gaseous Te(NCO)2 (name: bis(isocyanato)tellurium) was studied in G0W0@ωB97X-D3(BJ)//ωB97X-D3(BJ) (remark: not checked against measurements), where its binding energy of occupied level 8, counted from the highest, with levels of like energy grouped equals 18.3 eV, its binding energy of occupied level 9, counted from the highest, with levels of like energy grouped equals 22.0 eV, its binding energy of occupied level 10, counted from the highest, with levels of like energy grouped equals 29.2 eV and its binding energy of occupied level 11, counted from the highest, with levels of like energy grouped equals 34.4 eV.
Within G0W0@ωB97X-D3(BJ)//ωB97X-D3(BJ), gaseous GaOI (name: iodooxogallium) (remark: not checked against measurements) is found to have a binding energy of occupied level 8, counted from the highest, with levels of like energy grouped of 28.8 eV.
Within G0W0@ωB97X-D3(BJ)//ωB97X-D3(BJ), gaseous GaMe2Et (name: ethyldimethylgallium) (remark: not checked against measurements) is found to have a binding energy of occupied level 8, counted from the highest, with levels of like energy grouped of 15.0 eV, a binding energy of occupied level 9, counted from the highest, with levels of like energy grouped of 19.9 eV, a binding energy of occupied level 10, counted from the highest, with levels of like energy grouped of 21.7 eV, a binding energy of occupied level 11, counted from the highest, with levels of like energy grouped of 23.7 eV, a binding energy of occupied level 12, counted from the highest, with levels of like energy grouped of 25.3 eV and a binding energy of occupied level 13, counted from the highest, with levels of like energy grouped of 25.4 eV.
Within G0W0@ωB97X-D3(BJ)//ωB97X-D3(BJ), gaseous GaF3(NCMe) (name: (acetonitrile)trifluorogallium) (remark: not checked against measurements) is found to have a binding energy of occupied level 8, counted from the highest, with levels of like energy grouped of 19.6 eV, a binding energy of occupied level 9, counted from the highest, with levels of like energy grouped of 26.9 eV, a binding energy of occupied level 10, counted from the highest, with levels of like energy grouped of 27.1 eV, a binding energy of occupied level 11, counted from the highest, with levels of like energy grouped of 31.2 eV and a binding energy of occupied level 12, counted from the highest, with levels of like energy grouped of 35.1 eV.
Within G0W0@ωB97X-D3(BJ)//ωB97X-D3(BJ), gaseous GaFBr2 (name: dibromofluorogallium) (remark: not checked against measurements) is found to have a binding energy of occupied level 8, counted from the highest, with levels of like energy grouped of 16.8 eV, a binding energy of occupied level 9, counted from the highest, with levels of like energy grouped of 24.6 eV, a binding energy of occupied level 10, counted from the highest, with levels of like energy grouped of 24.9 eV, a binding energy of occupied level 11, counted from the highest, with levels of like energy grouped of 28.4 eV and a binding energy of occupied level 12, counted from the highest, with levels of like energy grouped of 36.0 eV.
gaseous c-C5H10 (name: cyclopentane) was studied in G0W0@ωB97X-D3(BJ)//ωB97X-D3(BJ) (remark: not checked against measurements), where its binding energy of occupied level 8, counted from the highest, with levels of like energy grouped equals 22.8 eV and its binding energy of occupied level 9, counted from the highest, with levels of like energy grouped equals 26.1 eV.
Within G0W0@ωB97X-D3(BJ)//ωB97X-D3(BJ), gaseous Sb(vinyl)3 (name: trivinylantimony) (remark: not checked against measurements) is found to have a binding energy of occupied level 8, counted from the highest, with levels of like energy grouped of 15.1 eV, a binding energy of occupied level 9, counted from the highest, with levels of like energy grouped of 15.6 eV, a binding energy of occupied level 10, counted from the highest, with levels of like energy grouped of 17.0 eV, a binding energy of occupied level 11, counted from the highest, with levels of like energy grouped of 18.7 eV, a binding energy of occupied level 12, counted from the highest, with levels of like energy grouped of 19.6 eV and a binding energy of occupied level 13, counted from the highest, with levels of like energy grouped of 23.9 eV.
gaseous InF2(OH) (name: difluoro(hydroxo)indium) was studied in G0W0@ωB97X-D3(BJ)//ωB97X-D3(BJ) (remark: not checked against measurements), where its binding energy of occupied level 8, counted from the highest, with levels of like energy grouped equals 26.1 eV, its binding energy of occupied level 9, counted from the highest, with levels of like energy grouped equals 26.6 eV, its binding energy of occupied level 10, counted from the highest, with levels of like energy grouped equals 31.3 eV and its binding energy of occupied level 11, counted from the highest, with levels of like energy grouped equals 35.4 eV.
gaseous Sn(hmds)(OH) (name: (bis(trimethylsilyl)amido)(hydroxo)tin) was studied in G0W0@ωB97X-D3(BJ)//ωB97X-D3(BJ) (remark: not checked against measurements), where its binding energy of occupied level 8, counted from the highest, with levels of like energy grouped equals 12.0 eV, its binding energy of occupied level 9, counted from the highest, with levels of like energy grouped equals 13.3 eV, its binding energy of occupied level 10, counted from the highest, with levels of like energy grouped equals 13.6 eV, its binding energy of occupied level 11, counted from the highest, with levels of like energy grouped equals 14.1 eV, its binding energy of occupied level 12, counted from the highest, with levels of like energy grouped equals 14.5 eV and its binding energy of occupied level 13, counted from the highest, with levels of like energy grouped equals 15.1 eV.
gaseous Mg(OEt)2 (name: diethoxomagnesium) was studied in G0W0@ωB97X-D3(BJ)//ωB97X-D3(BJ) (remark: not checked against measurements), where its binding energy of occupied level 8, counted from the highest, with levels of like energy grouped equals 19.8 eV, its binding energy of occupied level 9, counted from the highest, with levels of like energy grouped equals 19.9 eV, its binding energy of occupied level 10, counted from the highest, with levels of like energy grouped equals 23.5 eV and its binding energy of occupied level 11, counted from the highest, with levels of like energy grouped equals 29.5 eV.
gaseous In(dmp) (name: (3-dimethylaminopropyl)indium) was studied in G0W0@ωB97X-D3(BJ)//ωB97X-D3(BJ) (remark: not checked against measurements), where its binding energy of occupied level 8, counted from the highest, with levels of like energy grouped equals 13.7 eV, its binding energy of occupied level 9, counted from the highest, with levels of like energy grouped equals 14.4 eV, its binding energy of occupied level 10, counted from the highest, with levels of like energy grouped equals 14.9 eV, its binding energy of occupied level 11, counted from the highest, with levels of like energy grouped equals 15.9 eV, its binding energy of occupied level 12, counted from the highest, with levels of like energy grouped equals 16.7 eV and its binding energy of occupied level 13, counted from the highest, with levels of like energy grouped equals 18.6 eV.
Within G0W0@ωB97X-D3(BJ)//ωB97X-D3(BJ), gaseous TeHEt (name: ethylhydridotellurium) (remark: not checked against measurements) is found to have a binding energy of occupied level 8, counted from the highest, with levels of like energy grouped of 19.0 eV, a binding energy of occupied level 9, counted from the highest, with levels of like energy grouped of 21.0 eV and a binding energy of occupied level 10, counted from the highest, with levels of like energy grouped of 24.6 eV.
gaseous AsOCl3 (name: trichlorooxoarsenic) was studied in G0W0@ωB97X-D3(BJ)//ωB97X-D3(BJ) (remark: not checked against measurements), where its binding energy of occupied level 8, counted from the highest, with levels of like energy grouped equals 20.1 eV, its binding energy of occupied level 9, counted from the highest, with levels of like energy grouped equals 26.4 eV, its binding energy of occupied level 10, counted from the highest, with levels of like energy grouped equals 27.6 eV and its binding energy of occupied level 11, counted from the highest, with levels of like energy grouped equals 30.4 eV.
gaseous InBr3(C2H4) (name: tribromo(ethylene)indium) was studied in G0W0@ωB97X-D3(BJ)//ωB97X-D3(BJ) (remark: not checked against measurements), where its binding energy of occupied level 8, counted from the highest, with levels of like energy grouped equals 17.8 eV, its binding energy of occupied level 9, counted from the highest, with levels of like energy grouped equals 21.0 eV, its binding energy of occupied level 10, counted from the highest, with levels of like energy grouped equals 23.4 eV, its binding energy of occupied level 11, counted from the highest, with levels of like energy grouped equals 23.9 eV, its binding energy of occupied level 12, counted from the highest, with levels of like energy grouped equals 25.6 eV and its binding energy of occupied level 13, counted from the highest, with levels of like energy grouped equals 25.7 eV.
gaseous SeH(NHMe) (name: hydrido(methylamido)selenium) was studied in G0W0@ωB97X-D3(BJ)//ωB97X-D3(BJ) (remark: not checked against measurements), where its binding energy of occupied level 8, counted from the highest, with levels of like energy grouped equals 21.1 eV, its binding energy of occupied level 9, counted from the highest, with levels of like energy grouped equals 22.8 eV and its binding energy of occupied level 10, counted from the highest, with levels of like energy grouped equals 28.0 eV.
gaseous ZnCl(NiPr2) (name: chloro(diisopropylamido)zinc) was studied in G0W0@ωB97X-D3(BJ)//ωB97X-D3(BJ) (remark: not checked against measurements), where its binding energy of occupied level 8, counted from the highest, with levels of like energy grouped equals 12.9 eV, its binding energy of occupied level 9, counted from the highest, with levels of like energy grouped equals 14.0 eV, its binding energy of occupied level 10, counted from the highest, with levels of like energy grouped equals 14.1 eV, its binding energy of occupied level 11, counted from the highest, with levels of like energy grouped equals 14.4 eV, its binding energy of occupied level 12, counted from the highest, with levels of like energy grouped equals 14.8 eV and its binding energy of occupied level 13, counted from the highest, with levels of like energy grouped equals 15.4 eV.